{"formula": "clean Mo(110) compared with amorphous SiO₂ with an OH density of 4.1 nm⁻²", "case": "initial uptake of trimethylindium after the inhibitor aniline (100 Pa; a layer with a one-molecule gap in each cell wherever it stays), precursor partial pressure 10 Pa", "xc": "transition-state theory on optB88-vdW//r²SCAN+rVV10 (no better than guessing on published processes)", "remark": "r2SCAN+rVV10 missed its lab check on sticking probabilities; first steps on ideal surfaces, not a film's selectivity; one patch of a glass that a learned potential made; the slab has a lower form; this approach missed its lab check on selectivity; uptake on Mo(110) may be too high", "log10 uptake rate on Mo(110) minus log10 uptake rate on SiO₂ at 150 °C": 0.0, "log10 uptake rate on Mo(110) minus log10 uptake rate on SiO₂ at 250 °C": 0.0, "log10 uptake rate on Mo(110) minus log10 uptake rate on SiO₂ at 350 °C": 0.2}